First-principles data

AlH3(N(CH3)3) on the I-covered Mo(110) surface (5.3 I nm⁻²), 1.12 nm² cell by optB88-vdW//rev-vdW-DF2 (remark: the same calculation in rev-vdW-DF2 missed its lab check on clean surfaces; it may split as it lands; an adsorbed state may be short-lived) → ΔE_ads relative to the clean surface (positive = weaker adsorption) 1.03 eV
RhCl3 adsorbed on Rh(111) precovered with 9.9 O per nm², 1.01 nm² cell by rev-vdW-DF2 (remark: this method missed its lab check on clean surfaces; the layer rearranges into a higher form than its reference, and a lower one may exist; an adsorbed state may be short-lived; it may split as it lands; the search may have missed a lower arrangement of the layer) → ΔE_ads relative to the clean surface (positive = weaker adsorption) 2.45 eV
CH3OH(ads) on Ru(10-15) with an initial acetylacetonate coverage of 1.8 per nm², 1.69 nm² cell, acac: acetylacetonate by rev-vdW-DF2 (remark: this method missed its lab check on clean surfaces; the clean surface's cell may differ in width) → ΔE_ads relative to the clean surface (positive = weaker adsorption) -0.46 eV